First-principles data

Compound & Case & Functional & Remark & Rh 3d5/2 XPS peak position on a Fermi-referenced binding-energy scale calibrated with one measured line [eV] & Rh 3d5/2 core-level shift with respect to the substrate line [eV] \\
\hline
bare Rh(111) & surface Rh atom (bonded to 9 Rh, and to N of the adsorbate; 0.1 Å above the adsorbate-free surface's top heavy atom) beside intact adsorbed MeNH2, coverage 1.01 per nm² & RPBE ΔSCF on r²SCAN+rVV10 geometries & its lab check passed, but had no case like this & 307.16 & -0.06 \\